DFT results

- Hf4Co7Ge6 [Im-3m], Cd substitutional on Ge, 1 in 12: HSE06 hybrid DFT (remark: doubtful: it includes the strain energy of another functional's geometry) energy of substitution 1.59 eV
- WCr(001) slab [P4/nmm], 18.0 Å film: r²SCAN+rVV10 calculated electronic band gap 0.00 eV
- SrPtAl6 [P4/mmm], neutral Pt vacancy, 32-atom cell: r2SCAN meta-GGA electronic DOS in a window of about ±0.4 eV centered on the Fermi energy 0.283 states/eV per atom
- LaZnAl(110) slab [C2/m], 11.8 Å film: r²SCAN+SOC (remark: doubtful: it includes the strain energy of another functional's geometry) surface formation energy 1.34 J m⁻²
- CuSe2Cl [P21/c], two-dimensional (2D) nanosheet, 5 layers: r²SCAN+D3(BJ) ionization energy 5.70 eV
- Pd5GaP [P4/mmm], In substitutional on Ga, 1 in 4: HSE06 hybrid DFT electronic DOS in a window of about ±0.4 eV centered on the Fermi energy 0.128 states/eV per atom
- ordered MoSe1.6Te0.4 [Cm], two-dimensional (2D) nanosheet, 1 layer: PET-MAD-S 1.6+D3(BJ) (machine-learned potential) formation energy from the elements -0.57 eV per atom
- ordered Cd0.8Hg0.2Se [R3m]: MGGAC hole effective mass mh* harmonically averaged over directions 0.331 mₑ